non-crystalline InGaZnO4 formed by cooling at 270 kelvin per picosecond, O atom (bonded to 1 Ga and 3 Zn; 3.44 Å from the defect) at interstitial H (charge +1; as a hydroxyl; nearest metals Zn at 2.2 Å, Ga at 2.4 Å, Zn at 2.6 Å, Zn at 2.7 Å and In at 2.7 Å) | HSE06 on r2SCAN geometries (remark: such values missed their lab check; a learned potential made the glass) | quadrupole coupling C_Q of ¹⁷O -1.29 MHz